r²SCAN+rVV10 gives IrCo6Pt [P-6m2] a volume of 11.8 Å³/atom.
PET-OMat-S (machine-learned potential) predicts that VNi [#123] has a volume of 11.9 Å³/atom.
rVV10 gives CGa4Cl6O [#160] a volume of 25.4 Å³/atom.
MACE-MPA-0+D3(BJ) (machine-learned potential) predicts that Bi2Sb4Se9 [#2] has a volume of 26.9 Å³/atom.
SevenNet-l3i5 (machine-learned potential) gives RbSO4F [#2] a volume of 17.3 Å³/atom.
DFT-PBEsol gives Cu5Hg2Al [#139] a volume of 13.9 Å³/atom.
DFT-r2SCAN gives ZrTiVN3 [P3m1] (+0.8% biaxial strain in the (0001) plane) a volume of 10.2 Å³/atom.
AM05 gives Cd6Cu [R-3] (remark: doubtful: it relaxed to a cell whose proportions differ from the given one's by over 8%) a volume of 19.5 Å³/atom.
MACE-MPA-0 (machine-learned potential) gives Cr2PdTe6 [#162] (at 2 GPa) a volume of 25.3 Å³/atom.
DFT-PBEsol predicts that Al4B2P5Sb [#156] has a volume of 18.4 Å³/atom.
PET-OMAD-S+D3(BJ) (machine-learned potential) gives TaNbI6Br2 [C2] (+1.5% uniaxial strain along [010]) a volume of 30.3 Å³/atom.
MACE-MPA-0 (machine-learned potential) gives Cr5Al2CN2 [#166] (remark: not the ground state) a volume of 10.4 Å³/atom.